We ran mBEEF on the (100) surface of TaIr (space group I41/amd) (9.7 Å film) (remark: doubtful: it includes the strain energy of another functional's geometry) and found that its surface energy per unit area is 3.09 J/m2. When NbCo (space group Pnma) is calculated with hybrid DFT (HSE06), the density of states within about 0.2 eV of the Fermi energy is 0.380 states/eV per atom. When a (100) slab of ZrIrAs (space group Imm2, no. 44) (film thickness 4.1 Å) is calculated with DFT (r2SCAN), the mean nearest-neighbor separation is 2.556 Å, the film thickness measured between the outermost atomic centers is 2.732 Å and the minimum nearest-neighbour distance is 2.480 Å. We ran HISS on the V_O^0 defect (1-fold site) in SiBi3O7 (space group P6_3, no. 173) (supercell size: 44 atoms) and found that its density of states within about 0.4 eV of the Fermi energy is 0.262 states/eV per atom. When the Ag_Ir defect in Y2IrSi (space group C2, no. 5) (substituted fraction x = 1/7) is calculated with PET-OMAD-S (machine-learned potential), the energy of substitution is 1.08 eV. We ran HISS on the (110) surface of Sn2Zr3Se8 (space group C2/m) (20.0 Å film) and found that its ionisation energy is 5.84 eV. We ran HISS on a (100) slab of Ga3Al2P3Sb2 (space group Imm2, no. 44) (film thickness 8.1 Å) (remark: doubtful: it includes the strain energy of another functional's geometry) and found that its surface energy per unit area is 0.75 J/m2. When the S_Se defect (site 3 of 4) in HfZr2TaSe8 (space group P2/m, no. 10) (substituted fraction x = 1/16) is calculated with DFT (r2SCAN) (remark: doubtful: it includes the strain energy of another functional's geometry), the energy of substitution is -0.33 eV. We ran r²SCAN+rVV10 on vanadium replacing Ru in Heusler NbRu2Al (substituted fraction x = 1/16) and found that its density of states within about 0.4 eV of the Fermi energy is 0.103 states/eV per atom, its spin polarization near EF is -20.07 %, its total spin magnetic moment of the cell is 2.988 μB and its max. atomic spin moment ms is 2.115 μB. When the P_Se defect (6-fold site) in SrCaMnSe3 (space group Cmcm, no. 63) (substituted fraction x = 1/18) is calculated with DFT (r2SCAN) (remark: not the ground state), the total spin magnetic moment of the cell is 29 μB and the max. atomic spin moment ms is 4.321 μB. When the V_Mg^0 defect in MgPtAs (space group F-43m, no. 216) (supercell size: 48 atoms) is calculated with DFT (PBEsol), the density of states within about 0.4 eV of the Fermi energy is 0.409 states/eV per atom. When the V_In^0 defect (site 1 of 4) in SrMg2In9 (space group P4/mmm, no. 123) (supercell size: 24 atoms) is calculated with DFT (r2SCAN), the mean outward relaxation of the nearest neighbours around the defect is -0.009 Å and the max. displacement of host atoms is 0.048 Å. We ran vdW-DF2 on BaPtZn3 (space group I4mm, no. 107) and found that its density of states within about 0.4 eV of the Fermi energy is 0.486 states/eV per atom. We ran DFT (PBEsol) on a (100) slab of Sr6MgAg (space group I4/mmm, no. 139) (film thickness 11.4 Å) and found that its vacuum work function is 2.68 eV. We ran PET-OMAD-S (machine-learned potential) on a (010) slab of In4GaAs2Sb3 (space group Imm2, no. 44) (film thickness 8.9 Å) and found that its surface energy per unit area is 0.46 J/m2. We ran PET-OMat-S (machine-learned potential) on the Ir_Si defect in ringwoodite (Mg2SiO4) (substituted fraction x = 1/4) and found that its energy of substitution is 9.32 eV. When the Ga_Sn defect (6-fold site) in SrRuSn3 (space group I4mm, no. 107) (substituted fraction x = 1/15) is calculated with r²SCAN+rVV10+SOC (remark: doubtful: the cells may differ in a second way, such as a distortion that only some of them made, so their differences needn't come from the stated change), the density of states within about 0.4 eV of the Fermi energy is 0.545 states/eV per atom. When the Mg_Co defect in olivine CoPO4 (substituted fraction x = 1/8) is calculated with r²SCANh (remark: not the ground state; doubtful: the moment doesn't fit the electron count, so bands are partly filled on this k-mesh), the calculated maximum bandgap in the neighbourhood of the Fermi energy is 0.622 eV, the calculated HOMO-LUMO energy gap ΔEHL is 0.000 eV, the total spin magnetic moment of the cell is 25.5 μB and the max. atomic spin moment ms is 3.180 μB. When As3SeS2Cl3 (space group R3) is calculated with HSE06+D3(BJ), the electron effective mass m* is 0.37 m0. When the (100) surface of BaNiZnAs2 (space group I-4m2) (6.1 Å film) is calculated with vdW-DF3-opt1, the density of states within about 0.2 eV of the Fermi energy is 0.709 states/eV per atom. We ran hybrid DFT (HSE06) on the V_Ir^0 defect (site 1 of 2) in WFeIr6 (space group P4/mmm, no. 123) (supercell size: 32 atoms) and found that its density of states within about 0.4 eV of the Fermi energy is 0.440 states/eV per atom, its total spin magnetic moment of the cell is 0.000 μB and its max. atomic spin moment ms is 3.734 μB. We ran MACE-MPA-0 (machine-learned potential) on Sc2BiO2 (space group I4/mmm, no. 139) and found that its V/N is 17.3 Å^3/atom. We ran r²SCAN+SOC on the V_In^0 defect in Y3Cu2In3 (space group P31m, no. 157) (24-atom supercell, referenced to the pure elements) and found that its energy of formation is 2.00 eV. We ran HSEsol on Sc5Ag4In (space group P4/mmm) and found that its calculated band gap is 0.00 eV.